DFT results

At the r2SCAN level, TlPaWO6 [Imma] shows a per-atom electron population of the occupied Tl(6s) states of 1.9, an occupied Tl 6s band centre relative to the VBM of -3.47 eV, a per-atom electron population of the occupied Tl(6p) states of 0.4, an occupied Tl 6p band centre relative to the VBM of -2.46 eV, a per-atom electron population of the occupied Pa(6d) states of 1.6 and an occupied Pa 6d band centre relative to the VBM of -3.18 eV.